DFT results

When tetragonal ReFe2O6 (P42/mnm) (element: Fe) is calculated with PBEsol+U+V, the mean U by linear response is 6.59 eV, the mean V to the ligands by linear response is 1.31 eV and the d share of the valence-band top by PBEsol+U+V is 43 %.

When triclinic MnCuO3 (P-1) is calculated with DFT-PBE, the formation energy is -1.2 eV/atom.

We ran r2SCAN+rVV10 on rhombohedral NaUO4H (R3m) and found that its density is 6.88 g/cm³, its energy above competing phases is 82 meV/atom and its cohesive energy is 5.51 eV/atom.

We ran DFT-r2SCAN on trigonal Be2Fe3Ge (P-3m1) and found that its net magnetic moment is 1.2 μB/atom.

We ran r2SCAN+U+rVV10 on orthorhombic WHBr2 (Cmcm) and found that its formation energy is -0.3 eV/atom.

We ran DFT-r2SCAN on cubic InPd2Tm (Fm-3m) and found that its formation energy is -0.9 eV/atom.

When trigonal Be4VTi (P-3m1) is calculated with DFT-r2SCAN, the density is 3.59 g/cm³, the energy above competing phases is 7 meV/atom, the cohesive energy is 4.33 eV/atom and the states at Fermi level is 0.45 per eV per atom.

When orthorhombic SnTe (Pnma) is calculated with DFT-HSE06, the computed band gap is 0.3 eV. As measured, SnTe (phase not stated) has a band gap of 0.3 eV (8e+20 carriers per cm³, 4.2 K, p-type, tunnelling).

When hexagonal AlZn3La2 (P6/mmm) is calculated with DFT-r2SCAN, the density is 5.89 g/cm³, the energy above competing phases is 35 meV/atom, the cohesive energy is 3.05 eV/atom and the states at Fermi level is 0.75 per eV per atom.

When hexagonal Ge3N4 (P63/mmc) is calculated with DFT-HSE06, the computed band gap is 2.2 eV.

We ran DFT-PBE on tetragonal Al4Fe8Th (I4/mmm) and found that its net magnetic moment is 1.2 μB/atom.

We ran r2SCAN+rVV10 on orthorhombic ScTeI (Pmmn) and found that its formation energy is -1.4 eV/atom.